First-principles data

At the r2SCAN meta-GGA level, GeTe (R3m) (polar rhombohedral structure, in biaxial tension in (10-10), equal strains in the plane, free along its normal) (remark: past the first instability in r2SCAN) shows a bond distance r_Ge–Te (bond with the largest elongation, ε_biaxial = 18%) of 3.956 angstrom, a bond distance r_Ge–Te (bond with the largest elongation, ε_biaxial = 20%) of 4.034 angstrom and a bond distance r_Ge–Te (bond with the largest elongation, ε_biaxial = 22%) of 4.123 angstrom.